Simulation summary

Formula	Symmetry	System	Theory	Remark	Result
K2NaSbCl6	R3	Ra substituting for K (site 2 of 2), 1 in 8	OFR2	-	cell spin magnetic moment 0.999 μB; largest local spin magnetic moment μ_spin 0.116 μB
TiAuAl (110) surface	I4mm	8.3 Å film	AM05	doubtful: it includes the strain energy of another functional's geometry	specific surface energy 1.74 J m-2
LaIr₃Zn₂	P6/mmm	V_{Ir}×, 36-atom cell, from the pure elements	HSE06	doubtful: it includes the strain energy of another functional's geometry	formation energy 1.06 eV
Ca₃BPO₃	P6₃/mmc	-	PBE0-1/3	-	theoretical widest band gap in the vicinity of the Fermi level 4.461 eV; theoretical ε(lowest unoccupied) − ε(highest occupied) 4.461 eV
Ca₃NiCu	P2₁/m	-	PET-OMat-S (machine-learned potential)	-	average volume per atom 25.4 Å^3/atom
6R-TaS2	R3m	Ce substituting for Ta (site 2 of 2), 1 in 8	rev-vdW-DF2	-	electronic density of states near the Fermi level (within about 0.4 eV) 0.576 states/eV per atom
KAuCdS2	P2/c	P substituting for S, 1 in 12	r2SCAN+D3(BJ)-ATM	-	cell spin magnetic moment 1 μB; largest local spin magnetic moment μ_spin 0.324 μB
Sc3Zn8Al	R3m	-	SG4	-	electronic density of states near the Fermi level (within about 0.4 eV) 0.666 states/eV per atom
ScPS₄	P1̄	two-dimensional (2D) nanosheet, 1 layer	LDA	-	hole conductivity effective mass (directional harmonic mean) 2.035 m₀
AgInSeSO8	Cm	-	HSE06	doubtful	hole conductivity effective mass (directional harmonic mean) 3.856 m₀
wolframite-type ScTaO₄	P2/c	Mo_{Ta}, 1 in 4	r²SCAN	-	cell spin magnetic moment 1 μB
HfPt₂Ni	P4/mmm	-	HSE06	-	electronic density of states near the Fermi level (within about 0.4 eV) 0.175 states/eV per atom
In₂AlSb₃	Pmmn	-	r²SCAN	-	electronic density of states near the Fermi level (within about 0.4 eV) 0.296 states/eV per atom
AgCuNiSn (010) surface	P2₁/m	4.3 Å film	r²SCAN	-	specific surface energy 0.96 J m-2
LaRu₂GeN (100) surface	Cmcm	3.9 Å film	PBEsol	-	WF 3.89 eV
Sr2Mg4InGe3	P-4m2	neutral Ge vacancy (4-fold site), 30-atom cell	r²SCAN	-	average outward displacement of the defect's nearest neighbors -0.038 Å; largest host-atom relaxation distance 0.102 Å
KHgTlTe	F4̄3m	As_{Te}, 1 in 8	MACE-MPA-0 (machine-learned potential)	-	ΔE_sub 1.49 eV
MgCd3Te4	P-43m	-	HSE06	-	theoretical widest band gap in the vicinity of the Fermi level 1.966 eV; theoretical ε(lowest unoccupied) − ε(highest occupied) 1.966 eV
SrPuO₄	R3̄m	-	SOGGA	-	largest local spin magnetic moment μ_spin 2.483 μB
Fe₃Al	Fm3̄m	Cu_{Fe} (next to 8 Fe), 1 in 24	r²SCAN	-	electronic density of states near the Fermi level (within about 0.4 eV) 0.743 states/eV per atom; spin polarization around the Fermi energy -53.82 %; cell spin magnetic moment 57.09 μB; largest local spin magnetic moment μ_spin 2.690 μB
Sb₂AsS₂	C2/m	Mn_{Sb} (3-fold site), 1 in 12	r2SCAN+D3(BJ)	-	ΔE_sub 0.01 eV
Mo₂RuAl₅	P4/mmm	Fe_{Ru}, 1 in 4	v2-sregTM	-	electronic density of states near the Fermi level (within about 0.4 eV) 0.618 states/eV per atom; spin polarization around the Fermi energy -2.19 %; largest local spin magnetic moment μ_spin 2.224 μB
Rh₃CoNi₃Al₇	P1	V_{Ni}× (next to 8 Al, 2 Co and 4 Rh), 28-atom cell	r²SCAN	-	electronic density of states near the Fermi level (within about 0.4 eV) 0.432 states/eV per atom
SrCuBi	Cmcm	-	HSE06	-	average volume per atom 27.9 Å^3/atom